| Compound | System | Method | Remark | Result |
|---|---|---|---|---|
| Si(111), with one H on each top Si atom | etch step (*Si)SiI3 + HF(g) → *SiH + SiI3F(g) (HF breaking the last Si-Si back bond), 1.15 nm² cell | RPBE//r²SCAN+rVV10 | not checked against measurements | adsorption energy before reaction (negative if bound) -0.05 eV; reaction energy (from the separated reactants to the separated products) -1.58 eV; reaction energy (from the separated reactants to the adsorbed products, before desorption) -1.39 eV; desorption energy of the gaseous product -0.18 eV |
| α-cristobalite SiO₂(101) slab terminated by 4.9 single Si–OH groups per nm² of surface | etch step (*O)3SiBr + HCl(g) → (*O)2SiBrCl + *OH (HCl breaking the Si-O back bond), periodic slab with a lateral area of 1.63 nm² | HSE06-D3(BJ)//r²SCAN+rVV10 with a ωB97M-V cluster correction | not checked against measurements | adsorption energy before reaction (negative if bound) -0.47 eV |
| Ge(111) covered by 1 ML H (one per top Ge atom) | etch step (*Ge)3GeI + I2(g) → (*Ge)2GeI2 + *GeI (I2 breaking the Ge-Ge back bond), lateral cell area of 1.25 nm² | rev-vdW-DF2//r²SCAN+rVV10 | not checked against measurements | adsorption energy before reaction (negative if bound) -0.44 eV |